DFT results

Crystal, Symmetry, Case, experiment, Method, Remark, Result
tetragonal Ti2Ni, I4/mmm, -, -, r²SCAN, without LO-TO splitting, top zone-centre optical mode 327 1/cm
tetragonal Al2BP2As, I-4m2, (001) in-plane biaxial strain of -1.6%, -, PBEsol, -, cell volume per atom 17.6 Å³/atom
3R-YCuO2, -, -, YCuO2 (phase not stated): optical gap = 3.5 eV, SCAN+rVV10, -, theoretical energy gap 2.93 eV
tetragonal TaNi, P4/nmm, -, -, PBEsol, -, elastic tensor component C13 181.0 GPa; elastic tensor component C33 342.5 GPa; elastic tensor component C44 110.5 GPa; Hill-averaged Poisson ratio 0.332; longitudinal wave speed c_L in a polycrystal 4.950 km s⁻¹; transverse acoustic velocity v_T in polycrystalline form 2.480 km s⁻¹
triclinic SiGeN2O, P1, (001) in-plane biaxial strain of +1.5%, -, HSE06, -, theoretical minimum vertical band gap 5.181 eV; strain energy 4.496 meV atom⁻¹; half-trace of the in-plane stress tensor (compression negative) 3.965 GPa
trigonal BaAl2ZrO6, P-3m1, -, -, LDA, -, theoretical energy gap 2.11 eV
orthorhombic SrAuGa2Sn, Imm2, -, -, PBEsol, -, longitudinal wave speed c_L in a polycrystal 3.407 km s⁻¹; transverse acoustic velocity v_T in polycrystalline form 1.651 km s⁻¹; Θ_D (elastic) 195.2 K
tetragonal Ga4GeSb2Te, I-42m, -, -, HSE06, -, cell volume per atom 27.9 Å³/atom